Calculated properties

Calculations on Si3Sn in Pmma with PBE yield a formation energy from the elements of 0.12 eV atom⁻¹.
Calculations on Ta substituting for Sn in SnGeSi2O8 in Immm (1 in 4) with PBEsol yield a lattice parameter a of 5.770 angstrom, a unit cell dimension b of 6.145 angstrom, a lattice parameter c of 6.312 angstrom, a doped-site bond distance d_avg, averaged over the 6 nearest neighbours of 1.988 angstrom and a per-atom volume change ΔV/V0 of 0.195 %.
Calculations on L12 Au3Pd (111) in Pm-3m (7.1 Å film) with vdW-DF2 (remark: doubtful: the reference from which the result counts may be unsound) yield a γ_surf of 0.89 J/m^2.
With PBE+D3(BJ), we obtain for a 2D sheet of STeW in Pm (1 layer) a WF of 4.40 eV.